Simulation summary

Compound, Case, Theory, Isotropic ¹¹B hyperfine coupling constant [MHz], Dipolar hyperfine coupling T of ¹¹B (A∥ = a_iso + 2T) [MHz], ¹¹B quadrupolar coupling constant C_Q [MHz], N↑ − N↓ in the atom's Voronoi cell [electrons]
h-boron nitride, "pair made of aluminum replacing boron and silicon replacing boron, at the measured lattice, charge 0, spin 1/2, about C1 symmetry, nucleus: B with 3 N at 1.43 to 1.46 Å, 2.62 Å from the atom with the most spin", PBEsol on HSE06 geometries, -1.34, 0.57, 3.42, 0.005